At the PET-OMat-S (machine-learned potential) level, SnIn3Mg4 (P4/mmm) shows a lowest optical phonon at the zone centre (negative if imaginary) of 23.89 cm⁻¹.
At the DFT-PBEsol level, AlAu6Pd (I4/mmm) shows a lowest optical phonon at the zone centre (negative if imaginary) of 51.99 cm⁻¹.
At the SevenNet-0 (machine-learned potential) level, AuCs2As (Cmcm) shows a lowest optical phonon at the zone centre (negative if imaginary) of 14.96 cm⁻¹.
At the DFT-PBEsol level, CoBaLiH6 (F-43m) shows a lowest optical phonon at the zone centre (negative if imaginary) of 61.95 cm⁻¹, a mean electronic relative permittivity of 4.295, a long-wavelength refractive index (mean over directions) of 2.072 and a birefringence (extraordinary less ordinary index) of 0.000.